When a (100) slab of MgSiO₃ (magnesium metasilicate) (C2/m) (15.5 Å thick film) is calculated with rigid-ion Morse (force field), the surface energy σ is 1.23 J/m^2.
We ran WC on a (010) slab of GeSiO₄ (Cmmm) (6.1 Å thick film) (remark: doubtful: it includes the strain energy of another functional's geometry) and found that its surface energy σ is 0.89 J/m^2.
We ran PBE on a Hf_Ta center in CrTaO₄ (chromium tantalate) (Cmmm) (1 in every 4 substituted) and found that its lattice constant a is 6.543 Å, its lattice constant b is 6.615 Å, its unit cell dimension c is 3.081 Å, its average of the 6 shortest interatomic distances from the doping site is 2.075 Å and its change in cell volume per atom is 0.189 %.
We ran r2SCAN on a (100) slab of Au₉HgSn₂ (C2) (13.2 Å thick film) and found that its mean density of states in a window of roughly ±0.2 eV centred on E_F is 0.281 states/eV per atom.